compound	space group	expt.	theory	formation energy [eV atom⁻¹]
PdTeS	Pca21	-	DFT-PBEsol	-0.28
Rh3InPbS2	R-3m	-	DFT (r2SCAN)	-0.57
Ti3MoB2	Amm2	-	DFT (r2SCAN)	-0.57
beta-TaON	P21/c	-	r²SCAN+D4	-2.24
Na2HgO2	I4/mmm	-	DFT (r2SCAN)	-1.21
ScRhSb	F-43m	-	DFT-PBEsol	-0.96
Ba3HBr5	Amm2	-	r²SCAN+rVV10	-2.24
PtSiS	Pbca	-	DFT (r2SCAN)	-0.80
CdGaPS	Pmn21	-	hybrid DFT (HSE06)	-0.62
Sn(NH3)Br2	Cm	Sn(NH3)Br2 (phase not stated): formation enthalpy = -384 kJ/mol (single crystal)	r²SCAN+rVV10	-0.62
TlAgSb2Te4	C2/m	-	DFT (r2SCAN)	-0.16
K3PtH6	P-3m1	-	hybrid DFT (HSE06)	-0.36
ScCuGe	P-62m	-	r²SCAN+rVV10	-0.72
As3O3Br3	P31m	-	r²SCAN+D4	-0.86
MgRh2Si2	I4/mmm	-	DFT (r2SCAN)	-0.75
Ba2CaCl6	Immm	-	r²SCAN+rVV10	-2.91